DFT (r2SCAN) gives an In-for-Sn substitution (InSn) in Sn2KI5 [Fmmm] (substituted fraction x = 1/8) (remark: doubtful: the cells may differ in a second way, such as a distortion that only some of them made, so their differences needn't come from the stated change) a lattice parameter along the a axis of 12.84 angstrom and a lattice constant b of 12.75 angstrom.
DFT (PBEsol) gives GaPd6CaSr [Cm] a polycrystalline P-wave velocity of 4.316 km/s, a S-wave velocity of the polycrystalline material of 2.081 km/s and a θD from elastic constants of 265.2 K.
r2SCAN+rVV10 gives the (11-20) surface of CrRh3 [P-6m2] (8.0 Å film) a DOS within ~0.2 eV of EF of 1.215 states/eV per atom.
r2SCAN+D3(BJ) predicts that the (010) PdBaCl4 surface [Pbcn] (slab thickness = 18.6 Å) has an electron affinity (EA) of 4.22 eV.
DFT-LDA gives a Bi-for-Se substitution (BiSe) in PbB2Se4 [I422] (substituted fraction x = 1/16) (remark: doubtful: the moment doesn't fit the electron count, so bands are partly filled on this k-mesh) a total magnetic moment per cell of 0.773 Bohr magnetons and a largest atomic spin magnetic moment of 0.191 Bohr magnetons.
TM predicts that substitutional Ni (NiIn) in In [I4/mmm] (substituted fraction x = 1/32) (remark: doubtful: it includes the strain energy of another functional's geometry) has a ΔE_sub of 0.75 eV.
HSE12 gives the (100) HfCu2S2Se surface [C2/m] (slab thickness = 9.2 Å) an IP of 5.57 eV.
WC predicts that Si substituting for Sb (site 2 of 2) in La4Sb3Bi [I4/mmm] (1 in 12) (remark: doubtful: it includes the strain energy of another functional's geometry) has a ΔE_sub of 1.92 eV.
DFT (r2SCAN) predicts that a Zr-for-Ti substitution (ZrTi) (site 2 of 4) in Ti7C3N4 [R-3m] (Zr doping level: 14.3%) has a DOS within ~0.4 eV of EF of 0.315 states/eV per atom.
DFT (r2SCAN) gives a neutral missing Sb atom (VSb) (site 3 of 7) in ordered In0.5Ga0.5P0.125Sb0.875 [Pm] (supercell of 32 atoms) a mean outward NN displacement Δr around the defect of -0.443 angstrom and a largest host-atom relaxation distance of 1.005 angstrom.
r2SCAN+D3(BJ) predicts that a Sb-for-Nb substitution (SbNb) in NbBaO3 [P63/mmc] (substituted fraction x = 1/8) has a ΔE_sub of 4.69 eV.
AM05 predicts that NbK2Cl6 [P4/mnc] has a DOS within ~0.4 eV of EF of 0.799 states/eV per atom.